DFT results

| Formula | Theory | Remark | Ti–Cl bond distance in the adsorbate [angstrom] |
|---|---|---|---|
| Ti(N(CH3)2)2Cl adsorbed on Si/Ti-terminated Ti5Si3(0001) | rev-vdW-DF2 | the program warned about an electronic state | 2.45 |